crystal	system	method	remark	result
dehydrated a-SiO2 surface carrying free OH groups (1.4 per nm²) alongside strained, exposed Si atoms	S atom (bonded to H and C, and to Si of the surface) of intact adsorbed PhSH, at a coverage of 0.69/nm²	PBEsol ΔSCF on r2SCAN+rVV10 geometries	its lab check passed, but had no case like this; one small patch, and a learned potential made the glass; the surface is metastable, as it has a lower form	S 2p3/2 core-electron binding energy (CEBE) from the adsorbate-free substrate's vacuum level on a scale anchored to one measured line 170.81 eV
Ru(0001)-(2×2) with 0.25 ML of O in hcp sites	S atom (bonded to 3 O and C) of intact adsorbed MeSO3H, at a coverage of 0.99/nm²	r2SCAN ΔSCF on r2SCAN+rVV10 geometries	its lab check passed, but had no case like this; at best metastable, as a reacted form is lower	binding energy of the S 2p3/2 photoemission line (zero at the Fermi level, calibrated using one measured line) 168.40 eV